formula; space group; system; method; remark; ΔEf [eV]
Cu3Ir4O12; Im-3; neutral Ir self-interstitial (Ir_{i}), 38-atom cell, μi = μi(pure element); MS-PBEl; doubtful: it includes the strain energy of another functional's geometry; 4.11
RhIrSr6; Amm2; neutral Sr vacancy (VSr) (site 3 of 4), 24-atom cell, μi = μi(pure element); r2SCAN meta-GGA; -; 1.30
MgK2C2O6; R-3m; neutral H interstitial (H_{i}), 33-atom cell, μi = μi(pure element); DFT (PBEsol); -; 2.58
Sr3Sc2Cu2O5Se2; I4/mmm; neutral O vacancy (4-fold site), 28-atom cell, from the pure elements; DFT (PBEsol); -; 6.35
Pb3SnSSe3; Amm2; neutral Sn-on-S antisite, 32-atom cell, from the pure elements; SCAN+rVV10; doubtful: it includes the strain energy of another functional's geometry; 2.34
Ge4SeTe3; Cm; neutral Ge-on-Te antisite (site 2 of 3), 32-atom cell, from the pure elements; PET-MAD-S 1.6 (machine-learned potential); -; 1.36
WMo3S4Te4; P-6m2; neutral S-on-Te antisite (site 2 of 2), 48-atom cell, from the pure elements; r2SCAN+rVV10; -; -1.46
Al2Mo3Ti3; R32; neutral Ti-on-Al antisite (TiAl), 32-atom cell, μi = μi(pure element); optPBE-vdW; doubtful: it includes the strain energy of another functional's geometry; 0.74
Cu2CaBaSi2; P-3m1; neutral Si-on-Cu antisite (SiCu), 24-atom cell, μi = μi(pure element); PET-OMat-S (machine-learned potential); -; -0.97
AlGaIn2Sb4; P-4m2; neutral In-on-Ga antisite (InGa), 32-atom cell, μi = μi(pure element); rev-vdW-DF2; doubtful: it includes the strain energy of another functional's geometry; 0.22
Zn7HgS8; Cm; neutral S vacancy (VS) (site 3 of 8), 32-atom cell, μi = μi(pure element); DFT-LDA; doubtful: it includes the strain energy of another functional's geometry; 4.42
ZnAu2Mg4; R-3m; neutral Au vacancy (VAu), 28-atom cell, μi = μi(pure element); DFT (PBEsol); -; 2.00
Fe8RuMo3; P3m1; neutral Fe vacancy (VFe) (site 2 of 4), 36-atom cell, μi = μi(pure element); PET-OMat-S (machine-learned potential); -; 1.74
InZr4C2S; P-6m2; neutral S vacancy (VS), 32-atom cell, μi = μi(pure element); vdW-DF-C09; doubtful: it includes the strain energy of another functional's geometry; 5.18
Y2CuZnAs2O2; P-4m2; neutral Cu-on-Y antisite, 32-atom cell, from the pure elements; PET-OMat-S (machine-learned potential); -; 6.84
GaZn3Ba; I4mm; neutral Ba vacancy (VBa), 25-atom cell, μi = μi(pure element); HSE06 hybrid DFT; doubtful: it includes the strain energy of another functional's geometry; 2.90